Task: estimate the rev-vdW-DF2 result for Hf(CH3)2Cp adsorbed on Hf/N-terminated HfN(100).
Answer: shortest interfacial Hf–N bond, adsorbate Hf to surface N 2.20 Å, nearest-neighbour distance from adsorbate Hf to surface Hf 3.13 Å, shortest interfacial C–Hf bond, adsorbate C to surface Hf 2.49 Å, shortest interfacial H–Hf bond, adsorbate H to surface Hf 2.22 Å, d<sub>max</sub>(Hf-C) within the adsorbate 2.53 Å and maximum C-C bond length within the adsorbate 1.44 Å